DFT results

[r2SCAN meta-GGA] Sr₃Mg₃Ga₈ in Immm: mean Bader charge (Sr) = 1.30 e, mean Bader charge (Mg) = 1.02 e, mean Bader charge (Ga) = -0.87 e
[r2SCAN meta-GGA] Hf2TiAgN in P4/mmm: absorption of a small sphere in water (400 to 700 nm) = 14 μm²/μm³, absorption of a small sphere in water (700 to 1350 nm) = 4.4 μm²/μm³
[r²SCAN+rVV10] BiSbS₃ in C2/m (remark: elastically unstable): elastic constant (C46) = -4.3 GPa
[r2SCAN meta-GGA] CoNiPt₂ in Pmmm: interband ε2 (3 eV) = 13, interband ε2 (5 eV) = 5.6
[r2SCAN meta-GGA] ZrTi₆Sn₆ in P6/mmm: bulk modulus = 99 GPa
[r2SCAN meta-GGA] Ca₂Ti₂SnO₈ in C2/m: elastic constant (C11) = 189 GPa, elastic constant (C12) = 60.2 GPa, elastic constant (C13) = 94.1 GPa, elastic constant (C22) = 226 GPa, elastic constant (C23) = 122 GPa, elastic constant (C33) = 246 GPa
[r²SCAN+rVV10] V₂WTe₆ in C2/m: electrons per atom (filled shells, V 3d) = 3.9, band centre from the Fermi level (filled shells, V 3d) = -1.85 eV, electrons per atom (filled shells, W 5d) = 5.2, band centre from the Fermi level (filled shells, W 5d) = -2.77 eV, electrons per atom (filled shells, Te 5s) = 1.8, band centre from the Fermi level (filled shells, Te 5s) = -11.45 eV
[r²SCAN+U] Na3Mn2SbO6 in C2/m: elastic constant (C46) = -4.0 GPa